First-principles data

NaLaTi2O6 (space group I-42m); GGA-PBE; volume: 11.8 Å3/atom
HfZrN2 (space group Pmma); MACE-MPA-0 (machine-learned potential); bulk modulus: 251 GPa
wurtzite InSb (space group P63mc), (10-10) surface, 12.1 Å film; WC; ionization potential (IP): 4.50 eV; vs expt.: InSb (F-43m): ionisation energy = 4.77 eV (photothreshold)
ScAlN2(110) (space group P4/mmm), film 6.4 angstroms in thickness; HSEsol; theoretical electronic band gap: 2.35 eV
Ga3AlAs4 (space group P3m1), (11-20) surface, 4.0 Å film; HSE06@PBE; ionization potential (IP): 5.98 eV
GeSiO4 (space group P2/c), neutral point defect V_Ge, simulation box of 24 atoms; PBE+D3; theoretical largest eigenvalue gap in the neighborhood of the Fermi level: 2.431 eV; theoretical E_LUMO − E_HOMO: 0.000 eV
In2Ga3As5 (space group C2), (100) surface, 18.5 Å film; GGA-PBEsol; ionization potential (IP): 4.77 eV
HfZrBr7Cl (space group P1); rVV10 (remark: doubtful: it includes the strain energy of another functional's geometry); formation energy referenced to the P2 phases of HfZrCl8 and HfZrBr8: 0.664 meV atom⁻¹
Cu3Sn (space group P63/mmc), Pb substituting for Sn, 25% Pb; PBEsol+D3(BJ); average DOS within approximately ±0.4 eV of the Fermi level: 0.289 states/eV per atom
Bi2In2As3Br3, atomically thin sheet; rVV10 (remark: doubtful); E_vac − E_CBM: 5.21 eV
Zr3VO8(001) (space group Immm), film 3.4 angstroms in thickness; GGA-PBE (remark: doubtful); average DOS within approximately ±0.2 eV of the Fermi level: 0.093 states/eV per atom; spin polarization around the Fermi energy: 88.52 %; largest on-site spin moment: 0.129 μ_B
Li2IrReO6 (space group R3), neutral point defect Li_i, 40-atom host supercell, chemical potentials taken from the elemental phases; GGA-PBEsol; defect formation energy: -1.72 eV
alpha-NiS(10-10) (space group P63/mmc), film 5.9 angstroms in thickness; GGA-PBEsol; average distance from each atom to its closest neighbor: 2.274 Å; slab thickness between the outermost nuclei: 4.695 Å; separation of the closest pair of atoms: 2.254 Å
Ge5Si7 (space group P3m1), point defect P_Si (site 4 of 7), 1 out of 21; r²SCAN (remark: doubtful); net spin magnetisation per cell: 0.316 μ_B; largest on-site spin moment: 0.020 μ_B
In3GaSe4 (space group P3m1), neutral O interstitial, 32-atom cell, from the pure elements; revPBE+D3 (remark: doubtful: it includes the strain energy of another functional's geometry); defect formation energy: -0.37 eV
GaS (space group P-6m2), atomically thin sheet, number of layers: 1; HSE06@PBE; ionization potential (IP): 6.81 eV; vs expt.: GaS (P63/mmc): ionisation energy = 6.5 eV